GGA-PBE run on B20 CoGe [P213], Pd substituting for Co, 1 in 16 finished: ΔE_sub = 0.03 eV
LDA run on ordered Mg0.5Zn0.5O [R-3m], fluorine substituting for oxygen, 1 out of 14 (remark: doubtful: it includes the strain energy of another functional's geometry) finished: ΔE_sub = 1.47 eV
optB88-vdW run on 2H-carborundum [P6_3mc], aluminum substituting for silicon, doped at 1 in 18, biaxially strained by -0.75% in the (0001) plane (remark: doubtful: it includes the strain energy of another functional's geometry) finished: ΔE_sub = 1.36 eV
GGA-PBEsol run on hexagonal NiSe [P63/mmc], Co substituting for Ni, 1 in 16 finished: ΔE_sub = 0.16 eV
GGA-PBE run on ordered Si0.5Ge0.5 [P1], phosphorus substituting for germanium (site 6 of 6), 1 out of 24 (remark: doubtful) finished: ΔE_sub = 0.22 eV
PET-OMat-S (machine-learned potential) run on Ag-In compound Ag5In3 [P-3m1], lead substituting for silver (site 2 of 3), 1 out of 20 finished: ΔE_sub = 0.07 eV
LAK run on Ge9Si [Cm], Ga substituting for Ge (site 3 of 9), 1 in 27 (remark: doubtful: it includes the strain energy of another functional's geometry) finished: ΔE_sub = 0.21 eV
GGA-PBE run on ScGa2AlO6 (scandium gallium aluminum oxide) [R3], silicon substituting for gallium (site 2 of 2), 1 out of 8 finished: ΔE_sub = 0.28 eV
MACE-MPA-0 (machine-learned potential) run on Ge5S7Se3 [P3m1], Te substituting for Se (site 2 of 3), 1 in 12 (remark: doubtful: it includes the strain energy of another functional's geometry) finished: ΔE_sub = 0.30 eV
PET-OMat-S (machine-learned potential) run on zinc hexafluorostannate (ZnSnF6) [Pm], hafnium substituting for tin, 1 out of 4 (remark: doubtful: it relaxed to a cell whose proportions differ from the given one's by over 8%) finished: ΔE_sub = -7.50 eV
optB88-vdW run on GeSi4C5 [I-4], In substituting for Ge, 1 in 4 (remark: doubtful: it includes the strain energy of another functional's geometry) finished: ΔE_sub = 2.73 eV
LDA run on MgPd5P [P4/mmm], Li substituting for Mg, 1 in 4 (remark: doubtful: it includes the strain energy of another functional's geometry) finished: ΔE_sub = 1.29 eV
r2SCAN+rVV10 run on ordered WSe1.5Te0.5 [Cm], tantalum substituting for tungsten (site 1 of 3), 1 out of 8 finished: ΔE_sub = -1.03 eV
GGA-PBE run on K3TaO8 (potassium tantalum oxide) [I-42m], sodium substituting for potassium (8-fold site), 1 out of 6 finished: ΔE_sub = 0.68 eV
MACE-MPA-0 (machine-learned potential) run on Heusler LiAg2In, manganese substituting for lithium, 1 out of 8 finished: ΔE_sub = 1.32 eV
PET-OMat-S (machine-learned potential) run on Ge2SiC [P3m1], Al substituting for Si, 1 in 9 finished: ΔE_sub = 0.18 eV
GGA-PBE run on SrAlSi [P-6m2], Ga substituting for Si, 1 in 8 finished: ΔE_sub = -0.15 eV
GGA-PBE run on ZnAl2O4 [I41/amd], Co substituting for Al, 1 in 8 finished: ΔE_sub = 4.95 eV
GGA-PBE run on CaCuP [P63/mmc], Pb substituting for Cu, 1 in 8 finished: ΔE_sub = 2.65 eV
LDA run on ordered Hf0.5Zr0.5S2 [P-3m1], selenium substituting for sulfur (next to 3 Hf), 1 out of 16 (remark: doubtful: it includes the strain energy of another functional's geometry) finished: ΔE_sub = 0.68 eV
AM05 run on scandium orthoaluminate (ScAlO3) [R32], indium substituting for scandium, 1 out of 8 (remark: doubtful: it includes the strain energy of another functional's geometry) finished: ΔE_sub = 5.33 eV
MACE-MPA-0 (machine-learned potential) run on Cd3Hg2S3Se2 [R3m], I substituting for S (next to 4 Cd), 1 in 12 finished: ΔE_sub = 0.41 eV
PET-OMat-S (machine-learned potential) run on beta-Ti3Au [Pm-3n], Ag substituting for Au, 1 in 8 finished: ΔE_sub = 1.51 eV
WC run on AlBN2 [P3m1], silicon substituting for aluminum, 1 out of 9 (remark: doubtful: it includes the strain energy of another functional's geometry) finished: ΔE_sub = 2.26 eV